Calculations on the (1 1 0) facet of SnGe2Se2Te (Cmc2_1, orthorhombic) (5.7 Å thin film) with DFT (PBEsol) yield a surface energy per unit area of 0.2 J/m^2. Calculations on a neutral S vacancy in a sheet of GeS (32-site supercell) with HISS (remark: doubtful) yield an electron affinity (EA) of 4.4 eV. Calculations on CsKSnF6 (P3m1, trigonal) with DFT (PBEsol) yield an enthalpy of formation of -2.8 eV atom⁻¹. With r2SCAN meta-GGA, we obtain for a neutral Ga vacancy (site 3 of 4) in Ga4B3As7 (Cm, monoclinic) (42-atom supercell, referenced to the pure elements) (remark: doubtful) a defect formation enthalpy ΔHf of 2.5 eV. Calculations on F incorporated on the O sublattice (3-fold site) in LiH3O2 (C2/m, monoclinic) (1 of 16 replaced) with r2SCAN+D3(BJ) (remark: doubtful: a missing or small moment may come from starting with too little spin, or none) yield a calculated widest gap in the density of states around EF of 4.624 eV and a calculated E_gap (HOMO-LUMO) of 0.000 eV. With r2SCAN meta-GGA, we obtain for a (100)-oriented film of MnCoSn4 (approx. thickness 10 Å, In instead of the outermost Sn) a net spin moment of 0.8 μB per atom. Calculations on Pt2AgS3 (P-3m1, trigonal) with DFT-LDA (remark: doubtful: it includes the strain energy of another functional's geometry) yield an enthalpy of formation of -0.4 eV atom⁻¹. With DFT (PBEsol), we obtain for the (0 1 0) facet of Cd4ZnSe2Te3 (Imm2, orthorhombic) (8.8 Å thin film) an ionisation energy of 5.3 eV.